DFT results

crystal, symmetry, functional, formation energy from the elements [eV per atom]
ZrFe5Ge, P63/mmc, DFT-r2SCAN, -0.1